Calculated properties

PBEsol predicts that MgLu₂Al₇ [P4̄m2, #115] has a V/N of 19.6 A^3/atom.
TM predicts that BeZn2CdTe4 [P-42m] (on the lattice of BeMgZn2Te4) has a calculated E_g^dir of 1.633 eV.
r²SCAN gives Cu₂CoCrO₄ [C2/m, #12] (biaxially strained by -2.4% in the (001) plane) a magnetization M of 0.00 Bohr magnetons per atom.
HSE06 predicts that Zr₃N₂ [R3̄m, #166] has a V/N of 14.4 A^3/atom.
PET-OMat-S+D3(BJ) (machine-learned potential) predicts that InGa2AlO6 [R-3] (at 2.5 GPa) has an average lattice thermal conductivity at 300 K of 7.046 W/(m K), a κ_L (⊥ c, 300 K) of 6.872 W/(m K), a c-axis lattice thermal conductivity at 300 K of 7.393 W/(m K) and a directionally averaged lattice thermal conductivity at 300 K without isotope scattering of 7.064 W/(m K).
r²SCAN gives In6P2As3Sb [Pmm2] (remark: without LO-TO splitting) a maximum zone-center phonon frequency (no LO-TO splitting) of 321 cm-1.
r²SCAN predicts that MnFePdGa [F4̄3m, #216] has an electronic DOS in a window of about ±0.2 eV centered on the Fermi energy of 1.272 states/eV per atom, an average Fermi velocity of 2.325 10⁵ m/s, a spin polarization near the Fermi level of -70.77 % and a highest spin moment of any atom of 3.672 Bohr magnetons.
SevenNet-l3i5 (machine-learned potential) gives ScHfTi₂N₄ [P2/m, #10] a lowest Γ-point phonon frequency excluding acoustic modes (imaginary reported as negative) of 122.6 cm-1.